crystal, space group, system, functional, remark, result
amorphous oxide with a metal composition of In:Ga:Zn = 5:1:6, -, no defects, LAK on r2SCAN geometries, such values missed their lab check; a learned potential made the glass, "maximum mean magnitude of the ⁶⁷Zn nuclear quadrupole coupling constant C_Q over 7 quenched samples 22.2 MHz; 1σ quench-to-quench scatter of the mean absolute C_Q of ⁶⁷Zn (7 quenched samples) 0.6 MHz; average magnitude of the ⁷¹Ga quadrupole coupling constant C_Q, mean of 7 quenched samples 16.5 MHz; mean size of the quadrupole coupling C_Q of ⁷¹Ga, lowest of 7 quenched samples 12.6 MHz; gallium-71 mean absolute C_Q (max of 7 quenched samples) 18.6 MHz; 1σ variation of the mean ⁷¹Ga C_Q magnitude across 7 quenched samples 2.1 MHz"
one chlorine atom introduced into the amorphous TaC structure, -, "averaged over cells, excluding ZPE", r2SCAN, "not checked against measurements; the glass itself settled at a site, which makes this unsure; a cell of the glass isn't fully settled; a most stable site has a host atom moved to another place, and a lower one may have been missed; a site's energy may be too low, if the glass itself settled; a learned potential made the glass", "solution energy per atom at the energetically most favourable site, relative to Cl2(g) -0.61 eV"
gas-phase reaction CoCp(cod) → CoCp + cod, -, "cod: 1,5-cyclooctadiene", a collision-limit estimate on CCSD(T)//PBE0-D3(BJ), not checked against measurements; the program warned about an electronic state, "maximum possible log10 k∞ at 200 °C, k∞ in s⁻¹ -15.4; maximum possible log10 k∞ at 300 °C, k∞ in s⁻¹ -9.2; maximum possible log10 k∞ at 400 °C, k∞ in s⁻¹ -4.8"
"a-Si3N4 with F and NH in a rearranged structure, after HF adsorption at 3.4 per nm²", -, "removal of one surface atom as NH3(g), 1.16 nm^2 surface supercell", HSE06//r2SCAN+rVV10, "not checked against measurements; a rebuilt layer, which a real surface needn't reach; an upper bound; one patch of a glass that a learned potential made", "E_removal (easiest site found, any ligands from the surface) 0.61 eV"
the gas-phase protolysis NbF5 + CH3SH → Nb(CH3S)F4 + HF, -, -, ωB97X-D3(BJ), -, "distance between the Nb and F atoms of the reacting bond in the first reactant 1.87 Å; Mayer's bond order for the reacting niobium-fluorine bond in the first-listed reactant 0.93; Hirshfeld charge q_Nb in reactant 1 1.16 e; H–S bond length (reacting bond, second reactant) 1.34 Å; H–S Mayer bond order in the second reactant (reacting bond) 0.98"
RuO2, P42/mnm, "C trapped at a vacancy of Ru, C next to 3 O", r2SCAN, "run without spin, though r2SCAN would give the crystal moments; rough, from a coarse k-mesh", relaxation volume 0.9 Å³
pristine Mo(110) slab, -, "band of the bend of CH bonded to two C and two Mo (mixed with the C-C stretch of CH bonded to two C and two Mo; C-C stretch of CH bonded to two C and Mo; the 5th highest in wavenumber of 7 such; one mode per cell) at the reacting site before the step C5H5* → C5H4* + H* (earlier: Cp is adsorbed alone), supercell cross-section 1.1 nm²", PBEsol, not checked against measurements, IR intensity per cell with the field normal to the surface 3.1 km/mol
bare wurtzite ZnO(10-10), -, "ordered monolayer of the carboxylic acid C8H8O2 (R-COOH → RCOO* + H*, R = benzyl, H* on a surface anion), 2.98 molecules per square nanometre, with 1 in the computational cell", rev-vdW-DF2, this kind of calculation missed its lab check; such tilts were far too large, inclination of the molecular tails to the surface normal 62 deg
GaAs, F-43m, "interstitial O at the As core of the Lomer edge dislocation, Burgers vector 1/2⟨110⟩, line along ⟨110⟩, glide plane (001), core structure: 5/7 ring, one defect per 16.0 Å of line", HSE06 on r2SCAN geometries, "not checked against measurements; includes the potential of a charged line, which depends on the cell; the crystal between the cell's cores is strongly sheared", "charge transition level ε(0/-2) at the dislocation core, relative to the bulk VBM 0.56 eV"
an N vacancy near the interface of Al2O3 on Al0.25Ga0.75N(0001), -, "4.0 Å into the Al0.25Ga0.75N from interface 1, the Ga face, (0001), of Al0.25Ga0.75N against Al2O3", r2SCAN, one site in one model; a metastable level in HSE06; the same calculation in HSE06 missed its lab check, +3/+2 trap level above the Al0.25Ga0.75N valence band edge 0.01 eV; +2/+1 trap level above the Al0.25Ga0.75N valence band edge 0.07 eV
"(0001) surface of fluorinated α-Al2O3, 10.2 F atoms/nm²", -, "reaction Al(SCH3)* + F* + CH3SH(g) → Al(SCH3)2* + HF(g) at a top Al atom (originally bonded to 3 F and 3 O), rebuilt surface, 1.37 nm² simulation cell", rev-vdW-DF2//r2SCAN+rVV10, "not checked against measurements; the surface has many rebuilt forms, and lower ones may exist", energy of reaction for ligand uptake 0.53 eV
SiC, F-43m, "Al_i at the Si-terminated core of the Lomer dislocation, Burgers vector 1/2⟨110⟩, line along ⟨110⟩, glide plane (001), core structure: 5/7 ring, one defect per 12.3 Å of line", HSE06 on r2SCAN geometries, the same calculation in r2SCAN missed its lab check in Si; the crystal between the cell's cores is strongly sheared, "segregation energy from the bulk (charge state +3) to the dislocation core (charge state +1), Fermi level at mid-gap, sign chosen so that positive means attraction 3.10 eV; E_b to the dislocation (q = +3, E_b > 0 attractive) 3.08 eV"
oxygen vacancy near the interface between HfO2 and Ga-terminated GaAs(001), -, "0.1 Å into the GaAs from interface 1, the upper cation-terminated (001) face of GaAs against HfO2, total charge 0, reaction: the O vacancy + H2 → 2 H on its cations", RPBE, one path at one site in one model; the products have a lower arrangement; not checked against measurements, "FS energy referenced to the separated reactants, neutral site and gas-phase H2 1.24 eV"
"WSe2 (2H polytype, P63/mmc) containing 3.2×10²⁰ Cl atoms per cm³ on 1% of its Se lattice sites", -, "layered bulk, periodic dopants (q = 0), undoped r2SCAN+rVV10 cell, w/o SOC", r2SCAN on r2SCAN+rVV10 geometries, the same calculation in HSE06 missed its lab check, optical m* for n-type carriers 0.644 m₀; Drude plasma frequency 0.831 eV
the aqueous cleavage of the Si-N bond of Si(OH)3-NHSi(OH)3 (a cluster model of silicon nitride) by HF2⁻ with NH4⁺, -, "3 further explicit waters, etchant at 1 mol/L, its parts already together, associative path", PBE0-D3(BJ)/SMD//B3LYP-D4, this method missed its lab check, "free energy of the pre-reaction complex with respect to the isolated reactants at 25 °C -1.6 kJ/mol; G(TS1) − G(separated reactants) for Si–F formation at 25 °C 46.4 kJ/mol; relative Gibbs energy of intermediate 1 (adduct, 25 °C, separated reactants = 0) 24.5 kJ/mol; ΔG of TS2 vs. separated reactants (H transfer, 25 °C) 33.8 kJ/mol; Gibbs free energy change from the separated reactants to the second intermediate, an adduct, at 25 °C -10.6 kJ/mol; ΔG(separated reactants → Si-N cleavage TS3) at 25 °C -1.9 kJ/mol"
"aqueous-phase rupture of the Ge–H bond of GeH3-H by the OH⁻ anion, with the N(CH3)4⁺ cation", -, "with 3 extra water molecules treated explicitly, 1 mol L⁻¹ preassembled etchant, via an associative pathway", r2SCAN-D4/SMD//B3LYP-D4, "this method missed its lab check; no saddle was found, so a constrained structure stands in for it", ΔG‡(TS2) with respect to the separated reactants for Ge–H bond scission at 25 °C 114.7 kJ/mol